Relaxed structures from a DFT study of an O vacancy near the interface of Al2O3 on In0.5Ga0.5As(110)

They can include metastable forms and reference structures, such as a clean host or a free molecule. Learned potentials proposed many of the starting structures, and made any amorphous part.

A periodic cell (Al60As54Ga30H4In24O89, charge -2), relaxed in r2SCAN:
261
Lattice="11.849 0 0 0 12.4576 0 0.4713 -0.3127 30.4117" pbc="T T T"
As 1.847 4.424 0.083
As 1.714 8.472 0.133
As 7.334 8.518 0.135
Ga 9.315 2.528 0.408
As 7.554 4.385 0.408
As 1.966 0.365 0.481
Ga 3.344 2.562 0.527
Ga 3.223 6.492 0.483
Ga 8.749 6.606 0.517
As 7.925 0.121 0.552
Ga 8.951 10.279 0.551
Ga 2.847 10.509 0.768
H 8.885 0.404 1.692
In 0.35 4.346 2.269
In 0.276 8.425 2.337
In 0.186 0.238 2.445
As 10.439 6.376 2.385
In 6.114 8.449 2.44
In 6.13 0.135 2.467
As 10.524 10.501 2.478
As 4.641 2.287 2.589
As 10.498 2.354 2.607
In 6.143 4.417 2.593
As 4.486 6.422 2.625
As 4.516 10.537 2.567
As 1.789 4.325 4.521
Ga 9.146 6.392 4.54
As 1.766 8.439 4.544
As 7.752 8.459 4.523
Ga 9.127 10.536 4.544
As 1.777 0.154 4.571
As 7.739 0.152 4.576
Ga 3.15 2.241 4.588
Ga 9.126 2.24 4.644
As 7.772 4.326 4.633
Ga 3.127 10.523 4.611
Ga 3.163 6.392 4.654
In 0.207 4.265 6.616
In 0.193 8.435 6.631
In 6.157 8.42 6.616
In 0.207 0.129 6.663
In 6.142 0.124 6.657
As 4.524 2.198 6.683
As 10.452 2.196 6.738
In 6.136 4.277 6.685
As 10.461 6.348 6.663
As 4.535 6.354 6.71
As 4.537 10.495 6.653
As 10.448 10.513 6.655
As 1.782 4.244 8.738
As 1.78 8.4 8.729
As 7.733 8.391 8.729
Ga 3.167 10.466 8.712
Ga 9.084 10.484 8.723
As 1.798 0.088 8.753
As 7.708 0.098 8.776
Ga 3.159 2.174 8.769
Ga 9.09 2.166 8.799
As 7.719 4.237 8.79
Ga 3.151 6.323 8.751
Ga 9.097 6.313 8.751
In 0.196 0.062 10.836
In 0.206 4.198 10.847
As 4.518 6.276 10.81
In 6.128 8.34 10.806
In 0.191 8.371 10.823
As 4.547 10.431 10.757
As 10.422 10.446 10.809
In 6.109 0.076 10.863
As 4.499 2.137 10.882
As 10.434 2.137 10.888
In 6.121 4.203 10.873
As 10.447 6.277 10.861
Ga 3.215 10.402 12.822
Ga 8.983 10.429 12.833
As 1.806 -0.01 12.915
As 1.812 4.167 12.938
Ga 3.163 6.25 12.866
As 1.807 8.338 12.891
As 7.679 8.303 12.922
As 7.65 0.066 12.983
Ga 3.17 2.08 13.003
Ga 9.048 2.106 12.96
As 7.672 4.188 12.999
Ga 9.074 6.251 12.951
As 4.644 10.445 14.822
In 11.9 -0.071 14.87
As 10.305 10.333 14.867
As 10.489 2.089 14.986
In 0.233 4.138 15.032
As 4.42 6.207 14.982
As 10.491 6.23 15.02
In 6.054 8.257 15.005
In 12.02 8.389 14.957
In 6.043 4.126 15.098
As 4.484 2.038 15.165
In 6.29 0.049 15.281
Ga 2.642 6.438 16.707
Ga 3.142 10.374 16.726
As 1.645 -0.098 16.925
Ga 8.932 10.275 16.935
As 7.93 3.87 16.981
Ga 9.046 6.048 17.032
Ga 2.815 2.022 17.054
As 1.505 8.542 17.145
As 7.581 8.082 17.154
Ga 9.598 1.811 17.313
As 1.501 4.248 17.332
As 7.83 0.003 17.443
H 4.15 10.566 17.933
H 7.125 4.042 18.251
O 10.287 9.94 18.322
O 3.558 6.541 18.372
O 10.822 2.772 18.505
O 3.369 1.379 18.933
O 9.956 5.487 18.917
O 10.431 0.419 19.103
O 4.944 3.971 19.193
Al 11.323 4.394 19.188
Al 2.062 0.064 19.321
Al 10.934 11.277 19.28
Al 3.747 5.184 19.455
Al 3.8 7.748 19.632
Al 6.988 8.355 19.624
O 5.115 8.914 19.55
Al 9.684 9.009 19.736
O 7.998 9.785 19.738
O 0.761 11.115 19.741
O 8.692 7.56 19.845
Al 11.121 1.751 20.03
Al 3.982 2.585 20.059
O 6.234 11.494 20.055
O 3.16 11.155 20.233
O 1.064 1.305 20.295
O 2.725 3.986 20.284
Al 8.958 5.949 20.317
Al 4.832 10.515 20.298
O 5.897 2.194 20.447
O 0.643 5.592 20.449
O 2.224 8.253 20.381
Al 6.202 3.907 20.458
O 7.306 5.278 20.571
O 4.471 6.405 20.572
Al 1.824 10.013 20.576
O 11.196 8.435 20.659
Al 6.269 0.573 20.809
O 10.88 3.52 20.805
O 10.023 10.655 20.807
Al 8.076 11.105 20.83
Al 0.684 7.297 20.971
O 7.997 0.427 21.172
O 6.666 7.832 21.397
Al 1.609 4.514 21.557
Al 5.89 6.217 21.647
O 3.495 2.026 21.728
O 10.603 1.115 21.766
Al 1.794 1.686 21.85
O 5.394 4.392 21.965
O 9.747 5.836 21.953
Al 11.091 9.808 22.029
O 5.016 10.053 22.042
O 5.183 0.299 22.11
O 1.068 9.791 22.153
Al 8.942 1.315 22.314
Al 10.127 4.1 22.312
O 7.751 10.39 22.456
O 1.107 3.108 22.607
Al 6.454 9.147 22.555
O 8.659 3.047 22.661
O 2.594 5.373 22.725
O 0.475 6.956 22.762
O 1.294 0.407 22.945
Al 11.381 0.307 23.139
Al 4.76 1.839 23.074
O 5.159 6.484 23.213
Al 10.516 7.005 23.247
O 10.329 8.755 23.241
Al 4.709 11.441 23.2
O 10.981 11.116 23.344
Al 4.279 4.911 23.405
O 3.055 10.961 23.646
Al 1.929 9.623 23.726
O 8.872 0.345 23.791
O 11.051 4.248 23.784
O 6.379 1.838 23.926
Al 1.92 6.556 23.908
O 2.86 8.116 23.855
Al 7.888 11.307 24.03
O 4.165 3.288 24.101
Al 7.498 3.17 24.17
O 6.098 8.63 24.18
O 6.168 11.497 24.23
O 4.115 0.629 24.291
Al 2.361 0.13 24.407
Al 0.495 2.721 24.399
Al 4.48 7.551 24.428
O 11.083 1.407 24.491
O 6.812 4.632 24.685
Al 10.704 9.952 24.673
O 3.55 5.912 24.927
O 0.603 9.419 24.881
O 2.012 1.875 24.991
O 8.892 10.227 25.006
Al 11.334 5.108 25.29
Al 5.802 0.445 25.355
Al 9.409 1.156 25.361
O 8.706 2.79 25.416
O 0.882 6.267 25.369
Al 3.563 2.548 25.597
Al 9.287 6.99 25.819
O 1.779 11.723 25.78
O 12.152 3.656 25.891
Al 6.535 8.357 25.875
O 7.578 0.292 26.01
O 7.515 6.885 26.026
O 4.852 7.95 26.158
Al 6.778 5.227 26.312
O 4.792 11.441 26.387
O 4.925 1.696 26.474
O 10.161 5.629 26.536
O 10.867 10.459 26.5
Al 3.715 5.433 26.643
Al 0.849 9.911 26.641
O 2.912 3.818 26.75
O 2.631 9.546 26.783
Al 8.874 10.019 26.785
O 7.069 9.695 26.874
Al 3.085 11.299 26.87
O 9.475 8.318 27.026
O 9.82 1.298 27.101
O 5.295 5.246 27.14
Al 1.161 6.731 27.114
Al 8.789 2.947 27.223
Al 1.263 3.564 27.4
O 2.874 6.81 27.441
O 7.595 4.248 27.539
O 12.145 8.188 27.476
Al 3.755 8.412 27.503
Al 5.745 10.619 27.66
Al 7.882 0.264 27.79
O 0.613 5.218 27.907
O 3.144 0.214 28.047
O 8.99 11.332 27.962
Al 4.804 0.961 28.12
O 0.832 2.016 28.134
O 10.24 3.525 28.142
O 0.914 11.018 28.079
Al 10.698 5.187 28.192
O 7.697 1.946 28.279
Al 10.883 11.146 28.298
O 6.196 -0.26 28.368
Al 10.63 8.172 28.426
O 4.697 9.513 28.468
Al 10.893 1.815 28.553
Al 1.328 0.236 28.707
Al 6.673 3.275 28.887
O 11.325 0.185 29.085
O 10.353 6.574 29.189
O 5.133 2.32 29.252
O 10.545 9.678 29.316
H 4.827 6.225 29.804

A periodic cell (Al60As54Ga30H4In24O89, charge +1, net moment 1 μB), relaxed in r2SCAN:
261
Lattice="11.849 0 0 0 12.4576 0 0.4713 -0.3127 30.4117" pbc="T T T"
As 1.664 4.137 0.081
As 1.622 8.238 0.161
As 7.333 8.274 0.159
As 1.623 12.441 0.296
As 7.814 4.156 0.42
Ga 3.098 6.208 0.458
Ga 9.059 1.91 0.641
Ga 8.872 6.469 0.636
Ga 8.915 10.036 0.707
Ga 2.761 2.099 0.821
Ga 2.732 10.303 0.789
As 7.714 12.291 0.79
H 8.52 12.3 2.073
In 0.208 4.135 2.297
In 0.267 8.224 2.414
In 6.043 8.212 2.45
In 6.108 4.165 2.481
As 10.427 6.207 2.526
In 0.153 12.358 2.479
As 10.479 2.035 2.62
As 4.441 2.122 2.599
As 4.422 6.161 2.562
As 10.432 10.24 2.621
As 4.392 10.258 2.593
In 5.827 12.401 2.678
As 1.673 4.109 4.537
Ga 8.993 2.011 4.644
As 7.653 4.096 4.607
Ga 3.11 6.141 4.64
Ga 9.028 6.175 4.612
As 1.729 8.208 4.601
As 7.623 8.227 4.568
Ga 8.982 10.301 4.639
As 1.716 12.388 4.608
Ga 3.046 2.047 4.669
Ga 3.056 10.297 4.675
As 7.594 12.392 4.652
In 11.95 4.077 6.643
As 4.427 2.014 6.737
As 10.354 1.996 6.723
In 6.054 4.074 6.702
As 4.443 6.136 6.718
As 10.354 6.15 6.707
In 6.044 8.211 6.671
In 11.949 8.224 6.653
As 4.452 10.298 6.709
As 10.356 10.309 6.694
In 0.11 12.387 6.68
In 6.028 -0.063 6.754
As 1.689 8.219 8.746
Ga 3.062 10.292 8.749
As 1.7 -0.082 8.771
As 7.637 -0.078 8.823
Ga 3.049 2.007 8.803
Ga 9.001 1.994 8.815
As 1.673 4.07 8.763
As 7.635 4.061 8.807
Ga 3.052 6.139 8.761
Ga 8.999 6.14 8.793
As 7.639 8.214 8.764
Ga 8.995 10.299 8.759
As 4.435 6.116 10.815
In 6.034 8.186 10.837
In 11.953 8.207 10.837
As 4.458 10.277 10.784
As 10.348 10.291 10.827
In 6.009 -0.072 10.879
In 11.959 -0.088 10.856
As 4.411 1.991 10.895
As 10.348 1.985 10.921
In 6.037 4.047 10.892
In 11.959 4.052 10.878
As 10.354 6.126 10.888
Ga 3.122 10.255 12.835
Ga 8.9 10.296 12.827
As 1.749 -0.133 12.918
Ga 3.105 6.11 12.88
As 1.738 8.187 12.889
As 7.601 8.182 12.946
As 7.572 -0.064 12.991
Ga 3.086 1.973 12.998
Ga 8.954 1.99 12.996
As 1.725 4.043 12.963
As 7.592 4.067 13.029
Ga 8.988 6.124 12.967
As 10.276 10.23 14.823
In 11.945 8.244 14.929
As 4.496 10.278 14.874
In 11.87 12.285 14.872
As 10.437 1.968 15.04
As 4.386 6.111 14.998
As 10.402 6.111 15.028
In 6.013 8.154 15.041
In 12.029 4.057 15.08
In 6.06 -0.085 15.173
As 4.412 1.99 15.158
In 6.024 4.032 15.16
Ga 2.628 6.454 16.705
Ga 2.962 10.28 16.759
As 1.596 -0.087 16.948
Ga 8.953 10.081 16.883
Ga 2.78 2.048 17.042
As 7.91 -0.134 17.1
As 7.944 3.748 17.072
Ga 9.046 5.953 17.09
As 7.564 7.973 17.201
As 1.335 8.451 17.156
As 1.508 4.279 17.342
Ga 9.716 1.799 17.431
H 3.946 10.383 17.991
O 3.585 6.665 18.35
O 10.329 10.011 18.281
H 7.195 3.903 18.382
O 10.905 2.88 18.523
O 3.399 1.469 18.911
O 9.978 5.561 18.935
O 10.441 0.552 19
O 4.977 4.092 19.155
Al 11.391 4.509 19.195
Al 10.969 11.387 19.186
Al 2.108 0.155 19.31
Al 3.79 5.312 19.431
Al 3.857 7.873 19.604
Al 7.04 8.46 19.634
O 5.169 9.049 19.578
Al 9.748 9.128 19.729
O 8.039 9.908 19.654
O 0.766 11.218 19.749
O 8.769 7.696 19.918
Al 11.199 1.862 20.015
Al 4.023 2.706 20.004
O 6.259 11.63 19.982
O 3.184 11.288 20.238
O 1.118 1.377 20.303
O 2.766 4.105 20.252
Al 9.003 6.068 20.338
Al 4.86 10.652 20.302
O 5.947 2.316 20.406
Al 6.247 4.036 20.409
O 0.684 5.709 20.443
O 2.279 8.375 20.366
Al 1.859 10.118 20.539
O 7.345 5.417 20.567
O 4.516 6.526 20.552
O 11.299 8.592 20.651
Al 6.313 0.695 20.772
O 10.963 3.624 20.813
O 10.058 10.775 20.755
Al 8.118 11.204 20.774
Al 0.751 7.41 20.955
O 8.053 0.536 21.087
O 6.688 7.967 21.399
Al 1.659 4.621 21.531
Al 5.937 6.337 21.629
O 10.673 1.174 21.684
O 3.559 2.165 21.691
Al 1.875 1.792 21.834
O 5.438 4.509 21.93
O 9.809 5.95 21.969
Al 11.165 9.944 21.983
O 5.239 0.42 22.076
O 4.98 10.218 22.076
Al 9.014 1.409 22.231
O 1.178 9.978 22.164
Al 10.203 4.219 22.301
O 7.753 10.499 22.388
Al 6.441 9.276 22.548
O 8.749 3.139 22.614
O 1.152 3.205 22.569
O 2.628 5.462 22.73
O 0.546 7.086 22.762
O 1.426 0.495 22.981
Al 4.826 1.986 23.018
Al 11.477 0.415 23.067
O 5.208 6.603 23.202
O 10.422 8.869 23.207
Al 4.753 11.614 23.235
Al 10.592 7.117 23.251
O 11.021 11.241 23.294
Al 4.327 5.041 23.363
O 8.935 0.437 23.705
Al 1.958 9.68 23.725
O 11.137 4.398 23.781
O 2.9 8.206 23.831
O 6.45 1.964 23.891
Al 1.974 6.646 23.926
Al 7.949 11.393 23.957
Al 7.592 3.297 24.112
O 4.275 3.429 24.073
O 3.199 10.917 24.146
O 4.107 0.733 24.169
O 6.112 8.775 24.18
O 6.249 11.681 24.186
O 11.185 1.555 24.376
Al 0.505 2.961 24.35
Al 4.531 7.671 24.422
Al 2.367 0.537 24.51
O 6.956 4.771 24.636
Al 10.713 10.051 24.612
O 3.592 6.046 24.926
O 0.694 9.699 24.923
O 2.088 2.213 24.979
O 8.855 10.277 24.953
Al 9.498 1.264 25.232
Al 5.982 0.647 25.29
O 8.818 2.906 25.339
Al 11.351 5.295 25.309
O 0.923 6.433 25.409
Al 3.697 2.802 25.612
O 12.167 3.823 25.906
Al 9.338 7.125 25.949
Al 6.566 8.539 25.893
O 7.716 0.454 25.956
O 7.562 7.053 25.998
Al 3.335 11.026 25.996
O 2.061 -0.206 26.074
O 4.832 8.2 26.142
O 5.026 1.817 26.35
Al 6.896 5.36 26.261
O 4.94 11.493 26.314
O 10.773 10.385 26.372
O 10.199 5.709 26.625
Al 3.802 5.628 26.658
O 3.011 4.006 26.779
O 2.526 9.711 26.836
Al 0.653 9.985 26.779
Al 8.978 10.127 26.781
O 10.08 1.412 26.88
O 7.133 9.847 26.929
O 5.41 5.48 27.046
Al 8.97 3.056 27.132
Al 1.197 6.868 27.172
O 9.457 8.393 27.209
Al 1.356 3.693 27.369
O 7.756 4.346 27.466
O 2.916 6.976 27.456
Al 3.752 8.581 27.54
O 12.143 8.316 27.58
Al 7.918 0.359 27.728
Al 5.763 10.759 27.708
O 0.942 1.978 27.847
Al 1.764 0.328 27.861
O 0.702 5.325 27.94
O 0.498 11.471 27.984
O 9.064 11.485 27.986
Al 4.972 1.247 28.102
Al 11.076 1.876 28.235
O 6.282 -0.094 28.311
O 3.403 0.594 28.263
O 8.021 2.017 28.251
O 10.395 3.541 28.253
Al 10.798 5.254 28.271
O 4.736 9.616 28.502
Al 10.627 8.274 28.576
Al 6.952 3.366 28.838
Al 10.713 11.498 28.788
O 5.427 2.624 29.026
O 10.451 6.626 29.289
O 10.681 0.734 29.501
O 10.555 9.819 29.471
H 4.65 5.907 29.73

A periodic cell (Al60As54Ga30H4In24O89, charge +2), relaxed in r2SCAN:
261
Lattice="11.849 0 0 0 12.4576 0 0.4713 -0.3127 30.4117" pbc="T T T"
As 1.519 4.071 0.171
As 1.467 8.163 0.205
As 7.404 8.191 0.208
As 1.506 12.354 0.337
As 7.726 4.078 0.486
Ga 2.96 6.119 0.484
Ga 9.078 1.894 0.65
Ga 8.942 10.056 0.732
Ga 2.601 10.23 0.838
As 7.704 12.27 0.793
Ga 2.623 2.017 0.85
Ga 8.674 6.292 0.985
H 8.474 12.294 2.098
In 0.166 4.046 2.412
In 5.986 4.072 2.522
In 5.978 8.149 2.455
In 0.19 8.175 2.487
In 0.098 12.29 2.544
As 4.347 2.023 2.603
As 4.34 6.105 2.568
As 4.321 10.185 2.598
As 10.42 1.968 2.683
As 10.397 6.122 2.672
As 10.37 10.19 2.703
In 5.774 12.327 2.657
As 1.645 4.036 4.611
As 7.57 4.019 4.631
As 1.683 8.141 4.644
As 7.545 8.156 4.596
Ga 8.913 1.933 4.674
Ga 3 1.963 4.7
Ga 3.066 6.077 4.669
Ga 8.941 6.096 4.703
Ga 3.015 10.224 4.71
Ga 8.901 10.229 4.686
As 1.669 12.313 4.657
As 7.513 12.315 4.664
As 10.293 1.916 6.743
In 5.996 3.992 6.732
In 11.893 3.993 6.684
As 4.394 6.062 6.744
In 5.988 8.136 6.707
In 11.894 8.153 6.68
As 10.293 10.234 6.725
In 11.901 12.302 6.713
As 4.377 1.933 6.762
As 10.303 6.075 6.756
As 4.399 10.223 6.755
In 5.971 12.315 6.777
Ga 2.992 1.915 8.816
Ga 8.955 1.902 8.838
As 1.624 3.981 8.787
As 7.59 3.977 8.822
Ga 3.004 6.046 8.78
Ga 8.953 6.052 8.827
As 1.644 8.133 8.759
As 7.592 8.131 8.787
Ga 3.011 10.202 8.799
Ga 8.948 10.21 8.79
As 1.648 12.286 8.796
As 7.59 12.292 8.835
As 4.396 6.036 10.82
In 11.917 8.114 10.845
As 4.411 10.191 10.839
As 10.313 10.202 10.841
As 4.364 1.903 10.886
As 10.313 1.883 10.931
In 5.989 3.947 10.897
In 11.917 3.955 10.901
As 10.318 6.035 10.896
In 5.994 8.104 10.86
In 5.962 12.296 10.892
In 11.928 12.268 10.892
Ga 8.866 10.195 12.84
Ga 3.081 6 12.888
Ga 8.922 5.992 12.94
As 1.709 8.095 12.881
As 7.572 8.081 12.948
Ga 3.105 10.152 12.925
As 1.739 12.231 12.934
Ga 3.072 1.873 13.002
Ga 8.927 1.863 13.01
As 1.701 3.94 12.961
As 7.546 3.94 13.015
As 7.522 12.277 12.993
In 11.813 8.083 14.83
As 10.264 10.18 14.809
In 11.915 12.18 14.932
As 10.45 1.846 15.02
As 4.381 6.024 14.976
As 10.322 5.962 14.964
As 4.448 10.143 15.01
As 4.429 1.894 15.128
In 12.011 3.959 15.085
In 6.022 8.056 15.067
In 6.022 3.943 15.172
In 6.046 12.256 15.23
Ga 2.597 6.312 16.659
Ga 2.748 9.926 16.781
Ga 8.983 10.042 16.906
Ga 2.835 1.961 17.025
As 7.959 3.686 17.044
As 1.7 12.22 16.966
Ga 9.046 5.902 17.078
As 1.087 8.162 17.085
As 7.952 12.272 17.065
As 7.593 7.939 17.189
As 1.529 4.155 17.308
Ga 9.742 1.755 17.428
O 3.597 6.688 18.235
H 3.543 9.526 18.163
O 10.402 10.038 18.251
H 7.212 3.765 18.355
O 10.925 2.875 18.459
O 10.013 5.566 18.831
O 3.446 1.502 18.885
O 10.477 0.558 18.975
O 5.042 4.151 19.101
Al 11.418 4.51 19.151
Al 11.047 11.405 19.175
Al 2.171 0.178 19.322
Al 3.889 5.411 19.392
Al 3.914 8.034 19.365
O 5.314 9.147 19.544
Al 7.116 8.529 19.617
O 8.126 9.969 19.634
Al 9.825 9.171 19.717
O 0.846 11.253 19.745
O 8.841 7.741 19.815
Al 11.22 1.887 19.99
Al 4.069 2.776 19.962
O 6.336 11.696 19.97
O 2.854 4.2 20.205
Al 9.052 6.111 20.24
O 3.288 11.305 20.188
O 1.153 1.415 20.259
O 2.331 8.42 20.251
Al 4.971 10.693 20.349
O 5.982 2.38 20.401
Al 6.302 4.101 20.37
O 0.721 5.719 20.352
O 4.619 6.689 20.395
O 7.393 5.481 20.464
Al 1.949 10.146 20.518
O 11.365 8.635 20.613
O 10.951 3.628 20.73
O 10.141 10.814 20.737
Al 6.371 0.759 20.764
Al 0.833 7.443 20.824
Al 8.197 11.267 20.76
O 8.112 0.6 21.066
O 6.813 8.034 21.376
Al 1.738 4.702 21.489
Al 5.975 6.444 21.535
O 3.593 2.205 21.634
O 10.707 1.23 21.678
Al 1.898 1.864 21.79
O 9.889 5.983 21.817
O 5.488 4.626 21.864
Al 11.246 9.97 21.976
O 5.287 0.464 22.059
O 1.264 10.037 22.139
O 5.085 10.248 22.102
Al 9.046 1.486 22.222
Al 10.192 4.261 22.204
O 7.829 10.572 22.38
O 1.206 3.291 22.5
O 8.714 3.21 22.56
O 0.702 7.166 22.613
Al 6.561 9.306 22.562
O 2.717 5.524 22.697
O 1.45 0.58 22.955
Al 4.853 2.038 22.978
Al 11.499 0.46 23.066
O 5.244 6.724 23.101
Al 10.744 7.116 23.144
O 10.506 8.882 23.202
Al 4.81 11.667 23.232
Al 4.414 5.133 23.327
O 11.06 11.277 23.269
O 8.967 0.525 23.701
O 11.091 4.304 23.677
Al 2.035 9.736 23.702
O 2.983 8.272 23.826
O 6.47 2.041 23.881
Al 2.039 6.727 23.856
Al 7.999 11.473 23.945
O 4.317 3.5 24
O 4.113 0.812 24.133
Al 7.596 3.398 24.087
O 3.296 10.947 24.119
O 6.287 8.771 24.201
O 6.296 11.758 24.191
Al 0.461 3.075 24.289
O 11.225 1.586 24.392
Al 4.622 7.737 24.393
Al 2.375 0.696 24.475
O 6.925 4.865 24.643
Al 10.752 10.078 24.59
O 3.742 6.113 24.902
O 0.765 9.797 24.894
O 2.087 2.357 24.965
O 8.91 10.375 24.95
Al 11.213 5.535 25.068
Al 9.526 1.366 25.227
Al 6.022 0.734 25.287
O 8.811 3.004 25.329
O 1.025 6.522 25.349
Al 3.739 2.918 25.553
O 12.097 4.016 25.8
Al 6.657 8.617 25.939
Al 3.393 11.133 25.934
O 2.118 -0.095 26.017
O 7.754 0.548 25.961
O 4.909 8.286 26.116
O 5.027 1.906 26.328
Al 6.882 5.418 26.276
O 4.975 11.634 26.32
O 7.561 7.114 26.384
O 10.828 10.434 26.353
Al 3.849 5.716 26.643
O 10.184 5.802 26.56
O 3.032 4.108 26.71
Al 0.721 10.104 26.723
O 2.59 9.84 26.809
Al 9.029 10.283 26.777
O 10.106 1.547 26.881
O 7.176 9.987 26.919
Al 9.023 3.181 27.115
Al 1.352 3.801 27.147
O 5.421 5.426 27.118
Al 1.258 6.965 27.069
Al 9.076 7.008 27.28
O 2.974 7.088 27.423
O 7.858 4.532 27.512
Al 3.81 8.688 27.48
O 9.441 8.682 27.498
O 12.245 8.439 27.558
Al 1.796 0.472 27.748
Al 7.95 0.481 27.729
Al 5.798 10.873 27.701
O 0.97 2.115 27.756
O 0.81 5.415 27.901
O 0.531 11.626 27.932
O 9.14 11.629 28
Al 4.968 1.348 28.088
Al 10.93 5.306 28.135
Al 11.123 1.998 28.228
O 8.028 2.159 28.211
O 6.312 0.021 28.317
O 3.39 0.706 28.319
O 10.433 3.644 28.27
O 4.789 9.697 28.474
Al 10.822 8.498 28.634
Al 6.948 3.483 28.805
Al 10.784 11.635 28.816
O 10.249 6.763 28.856
O 5.433 2.735 28.991
O 10.722 0.873 29.52
O 10.695 9.99 29.59
H 4.499 5.857 29.75
